A Ga atom (bonded to 4 O; 2.58 Å from the defect) at an O vacancy holding two H (charge +2; as one H on metal and a hydroxyl; the missing O was bonded to 2 In, 1 Ga and 1 Zn; nearest metals In at 2.0 Å, Zn at 2.1 Å, Ga at 2.3 Å, In at 2.8 Å and Zn at 3.2 Å) in a-InGaZnO₄ was studied in r²SCAN (remark: not checked against measurements; a learned potential made the glass; without the cell's charged background, about 0.2 eV higher per unit of positive charge; with the core hole its sign may differ), where its Ga 1s binding energy shift without final-state effects, relative to the Ga average in the defect-free film equals 0.31 eV and its defect-induced initial-state shift in the Ga 1s binding energy of the same atom equals 0.22 eV.